Computed values

Compound; Case; Theory; Remark; Result
unsupported (101) nanosheet comprising 5 cationic layers of t-Hf0.5Zr0.5O2 (P42/nmc); Miller indices referred to a 3.6 × 3.6 × 5.2 Å cell, alternating Hf and Zr planes, 2 O each replaced by 2 F per surface per 45 Å² cell; r2SCAN on r2SCAN+rVV10 geometries; not checked against measurements; "surface energy γ (mean of both faces, relative to the crystal and free HF and H2O at 0 K) -0.3 J m⁻²; formation energy relative to bulk monoclinic P21/c and gas-phase HF and H2O at 0 K 21.3 meV per cation; polymorph energy of the bulk from which the slab was cut, measured from the monoclinic (P21/c) bulk 114.1 meV per cation; ΔE_rxn per O exchanged for 2 F (clean-slab reference, HF consumed, H2O formed, negative if favored) -2.259 eV; vacuum-level difference ΔE_vac between the two sides (absolute value) 0.04 eV"
freestanding (-101)-oriented monoclinic ZrO2 (P21/c) thin film with a thickness of 8 cation layers; -1.5% equibiaxial strain, adsorbate-free; HSE06 on r2SCAN+rVV10 geometries; not checked against measurements; "surface energy γ (mean of both faces, relative to the equally strained crystal) 1.3 J m⁻²; ΔE vs. unstrained bulk m-phase (P21/c) 366.5 meV per cation; ΔE_bulk of the parent crystal at the same strain vs. the strain-free m-phase (P21/c) 7.7 meV per cation; vacuum-level difference ΔE_vac between the two sides (absolute value) 0.00 eV"
a free-standing (111) film of 5 cation layers cut from non-polar orthorhombic (Pbcn) HfO2; indexed on a 4.9 × 5.7 × 5.2 Å cell, at +3% biaxial strain, bare; PBEsol on r2SCAN+rVV10 geometries; not checked against measurements; "surface energy γ (mean of both faces, relative to the equally strained crystal) 1.3 J m⁻²; ΔE vs. unstrained bulk m-phase (P21/c) 625.0 meV per cation; ΔE_bulk of the parent crystal at the same strain vs. the strain-free m-phase (P21/c) 195.9 meV per cation; vacuum-level difference ΔE_vac between the two sides (absolute value) 0.00 eV"